Simulation summary

## Al on the Si site at the (114)[1-10] symmetric tilt grain boundary in C11b WSi2, substituting on the most compressed Si site, one solute atom per 0.82 nm²
r2SCAN meta-GGA results
remark: not checked against measurements
segregation energy relative to a substitutional site in bulk WSi2 (negative = favorable segregation): 0.13 eV

## Cu substituting for W at the coincidence interface of tetragonal WSi2(110) with Ti-terminated TiN(111), one solute atom per 0.71 nm², matched at 4:9 surface cells, rotated by 0.2°, TiN strained by 1.2% and 0.4%
DFT (PBEsol) results
remark: not checked against measurements; an idealized interface, with no sites tried inside the TiN
min E_seg vs. substitutional solute in bulk WSi2 (E_seg < 0: segregation favored): -2.27 eV